Computed values

An O atom (bonded to 4 In at 2.18 to 2.27 Å) in amorphous InGaZnO4 cooled from the melt at 270 K/ps (pristine, quenched model 3) was studied in r²SCAN (remark: such values missed their lab check; a learned potential made the glass), where its ¹⁷O NMR quadrupolar coupling parameter C_Q equals -3.55 MHz and its EFG asymmetry parameter η equals 0.81.